Calculated properties

Y3NiZn2Al3 (space group P-62m, no. 189), ε_[0001] = -2%, uniaxial
functional: r2SCAN
volume: 19.4 Å³ per atom

Sc5Pt4Si (space group P4/mmm, no. 123)
functional: PET-OMat-S (machine-learned potential)
elastic constant C44: 47.03 GPa
Poisson's ratio (Hill average): 0.367
longitudinal speed of sound in a polycrystal: 4.257 km/s
transverse speed of sound in a polycrystal: 1.952 km/s
elastic Debye temperature: 249.4 K

Cd6Se5Te (space group P-3m1, no. 164)
functional: vdW-DF-C09
density of states within about 0.4 eV of the Fermi level: 0.239 states/eV per atom

SnPbCd2Br4I4 (space group P-1, no. 2), biaxially strained by +1.5% in the (100) plane
functional: B3LYP
theoretical smallest direct gap: 3.567 eV

C6H8N2 (space group P21/c), at 4.5 GPa
functional: GW (G₀W₀@r2SCAN)
theoretical band gap: 4.66 eV

Ti4RuPd (space group P4/mmm, no. 123)
functional: r2SCAN
lattice constant a: 3.081 Å
lattice constant c: 9.816 Å
density: 7.108 g/cm³
mean distance to the nearest neighbour: 2.691 Å

NiPdZn10 (space group Imm2, no. 44), ε_[010] = +1.5%, uniaxial
functional: HSE06
theoretical band gap: 0.00 eV

WCrNi (space group Imma, no. 74), biaxially strained by -1% in the (010) plane
functional: PBEsol
volume: 12.1 Å³ per atom

C16H11ClO (space group P1, no. 1)
functional: rVV10
hole mass (harmonic mean over directions): 2.541 m_e

NiAu3 (space group I4/mmm, no. 139)
functional: PBEsol+DMFT
largest lasting moment of a d shell in the paramagnet: 0.519 μB
largest instantaneous moment of a d shell: 1.010 μB
mass enhancement of the quasiparticles: 2.441

CuPt (space group Pmma, no. 51)
functional: PET-OMat-S (machine-learned potential)
volume: 13.8 Å³ per atom

ordered Cd0.875Hg0.125Se0.125Te0.875 (space group Pmm2, no. 25)
functional: Stillinger-Weber (force field)
bulk modulus: 44 GPa